When W3AlC2 (space group P63/mmc) (-0.8% uniaxial strain along [0001]) is calculated with PBEsol, the density of states within about 0.4 eV of the Fermi level is 0.643 states/eV per atom, the energy relative to the unstrained cell is 0.718 meV/atom and the uniaxial stress, positive in tension is -2.361 GPa.
We ran RPBE on NiPd (space group P4mm) and found that its density of states within about 0.4 eV of the Fermi level is 1.402 states/eV per atom, its spin polarisation near the Fermi level is -57.13 % and its largest spin moment on one atom is 0.840 μB.
When trigonal Ge5C7 (space group P3m1, No. 156) is calculated with PBE, the density of states within about 0.4 eV of the Fermi level is 0.142 states/eV per atom.
We ran revPBE on monoclinic Ti5S8 (space group C2/m, No. 12) ((001) in-plane biaxial strain of -1.2%) and found that its density of states within about 0.4 eV of the Fermi level is 0.560 states/eV per atom.
We ran PBE on hexagonal TaAsCl (space group P-6m2, No. 187) (P-6m2 configuration, 33% heteroatomic pairs) and found that its density of states within about 0.4 eV of the Fermi level is 0.476 states/eV per atom.
When Co3NiSi8 (space group I4/mmm) (+2.25% biaxial strain in the (001) plane) is calculated with PBE, the density of states within about 0.4 eV of the Fermi level is 0.272 states/eV per atom, the energy relative to the unstrained cell is 8.051 meV/atom and the mean in-plane stress, positive in tension is 4.507 GPa.
When monoclinic Ta2Mo2S5Se3 (space group Pm, No. 6) (shear strain of +3% between the [100] and [010] directions) is calculated with LDA (remark: doubtful), the density of states within about 0.4 eV of the Fermi level is 0.466 states/eV per atom.
When LiNiP (space group Pnma) is calculated with LDA, the density of states within about 0.4 eV of the Fermi level is 0.401 states/eV per atom.
When trigonal Co2Ni6Si3Ge (space group P3m1, No. 156) (P = 10 GPa) is calculated with PBE, the density of states within about 0.4 eV of the Fermi level is 0.603 states/eV per atom.
When rhombohedral titanium trifluoride (space group R-3c, No. 167) (at the lattice parameters of InF3) is calculated with PBEsol, the density of states within about 0.4 eV of the Fermi level is 0.536 states/eV per atom, the spin polarisation near the Fermi level is 93.02 % and the largest spin moment on one atom is 0.713 μB.
When hexagonal CuZnS2 (space group P-6m2, No. 187) is calculated with PBE+D3(BJ) (remark: doubtful), the density of states within about 0.4 eV of the Fermi level is 0.470 states/eV per atom and the largest spin moment on one atom is 0.215 μB.
We ran WC on monoclinic HfNb2N3 (space group P2/m, No. 10) (P = 15 GPa) and found that its density of states within about 0.4 eV of the Fermi level is 0.380 states/eV per atom.
When orthorhombic HfZrMo2O8 (space group C222, No. 21) is calculated with PBEsol, the density of states within about 0.4 eV of the Fermi level is 0.347 states/eV per atom, the spin polarisation near the Fermi level is 69.53 % and the largest spin moment on one atom is 1.403 μB.
When monoclinic HfNb2TiO8 (space group Pm, No. 6) (ε_[100] = +1.2%, uniaxial) is calculated with PBEsol, the density of states within about 0.4 eV of the Fermi level is 0.452 states/eV per atom, the energy relative to the unstrained cell is 0.613 meV/atom and the uniaxial stress, positive in tension is 1.595 GPa.
We ran PBE on orthorhombic HfV3S4O4 (space group Cmmm, No. 65) (at the lattice parameters of HfW3S4O4) and found that its density of states within about 0.4 eV of the Fermi level is 0.533 states/eV per atom and its spin polarisation near the Fermi level is 74.79 %.
When orthorhombic WMoSi4 (space group Cmme, No. 67) ((010) in-plane biaxial strain of -1%) is calculated with rVV10, the density of states within about 0.4 eV of the Fermi level is 0.126 states/eV per atom.